Computed values

| Compound | Symmetry | Case | experimental value | Theory | Result |
|---|---|---|---|---|---|
| GeSiCSn | Pmm2 | - | - | DFT-LDA | density of states within about 0.2 eV of the Fermi level 0.297 states/eV per atom; mean Fermi velocity 7.823 10⁵ m/s |
| Ta3Te4 | P63/m | - | - | DFT (PBEsol) | formation energy -0.30 eV per atom |
| AlNbTiC | P-6m2 | - | - | r2SCAN meta-GGA | lattice constant a 3.069 Å; lattice constant c 13.87 Å; density 5.276 g/cm³; mean distance to the nearest neighbour 2.317 Å; shortest distance from Nb to its first shell of neighbours 2.194 Å; longest distance from Nb to its first shell of neighbours 2.194 Å |
| CoPd2Pt | P2/m | on the lattice of CoPd2Ni | - | DFT (PBEsol) | density of states within about 0.2 eV of the Fermi level 1.221 states/eV per atom; mean Fermi velocity 3.092 10⁵ m/s; spin polarisation near the Fermi level -50.98 %; largest spin moment on one atom 1.921 μB; Drude plasma energy (mean over directions) 6.726 eV; resistivity times mean free path, ρλ (mean over directions) 5.456 10⁻¹⁶ Ω m² |
| FeMn2Cs3F9 | P63/mmc | - | - | PBE+U | magnetic moment 0.00 μB per atom |
| MoWO6 | P21 | +3.38% [100]/[010] shear strain | - | WC | energy relative to the unstrained cell 2.653 meV/atom; shear stress 1.882 GPa |
| Bi2PtIn2 | C2/c | +2.4% biaxial strain parallel to (001) | - | PET-OMat-S (machine-learned potential) | energy relative to the unstrained cell 6.207 meV/atom; mean in-plane stress, positive in tension 1.500 GPa |
| fluorite-type CoSi2 | Fm-3m | - | Young's modulus 160 GPa, C11 225 GPa (single crystal, 298 K, ultrasonic), C12 138 GPa (single crystal, 298 K, ultrasonic), C44 84 GPa (single crystal, 298 K, ultrasonic) | GFN1-xTB (tight binding) | shear modulus (Hill average) 43.21 GPa; Young's modulus (Hill average) 119.7 GPa; elastic constant C11 216.6 GPa; elastic constant C12 152.0 GPa; elastic constant C44 52.49 GPa |